First-principles data

## amorphous Si3N4 with 4.3 NH2 and 4.3 NH per 100 Å² of surface, reaction [C2F3O2]* + Mo(CO)6 → [C2F3O2]Mo(CO)5* + CO at a full inhibitor layer of CF3COOH (bound by CF3COOH + NH2* → C2O2F3* + NH3; 3.4 per nm²), less one molecule per cell,, in-plane cell area 1.16 nm², pressure of the gas 10 Pa
transition-state theory on optB88-vdW//r²SCAN+rVV10 results
remark: not checked against measurements; its edge-sharing tetrahedra may be unusually reactive; one patch of a glass that a learned potential made; the slab has a lower form; with estimated vibrations
log10(r_net / s⁻¹) per site at 150 °C, competing reactions neglected: -8.1
log10(r_net / s⁻¹) per site at 250 °C, competing reactions neglected: -6.5
log10(r_net / s⁻¹) per site at 350 °C, competing reactions neglected: -5.4

## non-crystalline SiO2 with 4.1 surface OH groups per square nanometer, reaction [C5H9O2]* + MoO2Cl2 → Cl* + [C5H9O2]MoO2Cl at a full inhibitor layer of pivalic acid (bound by tBuCOOH + OH* → C5H9O2* + H2O; 2.8 per nm²), less one molecule per cell,, in-plane cell area 1.45 nm², pressure of the gas 10 Pa
transition-state theory on optB88-vdW//r²SCAN+rVV10 results
remark: not checked against measurements; one patch of a glass that a learned potential made; the slab has a lower form; with estimated vibrations
log10(r_net / s⁻¹) per site at 250 °C, competing reactions neglected: -9.9
log10(r_net / s⁻¹) per site at 400 °C, competing reactions neglected: -7.9
log10(r_net / s⁻¹) per site at 550 °C, competing reactions neglected: -6.7

## W(110) (clean surface), reaction [C4H4N]* + Mo(CO)6 → [C4H4N]Mo(CO)5* + CO at a full inhibitor layer of pyrrole (bound by pyrrole → C4H4N* + ½ H2; 4.7 per nm²), less one molecule per cell,, in-plane cell area 1.48 nm², pressure of the gas 10 Pa
transition-state theory on rev-vdW-DF2//r²SCAN+rVV10 results
remark: not checked against measurements; from a constrained structure, not a true saddle; the final products' energy is unknown; with estimated vibrations
log10(r_net / s⁻¹) per site at 150 °C, competing reactions neglected: -35.0
log10(r_net / s⁻¹) per site at 250 °C, competing reactions neglected: -28.8
log10(r_net / s⁻¹) per site at 350 °C, competing reactions neglected: -24.6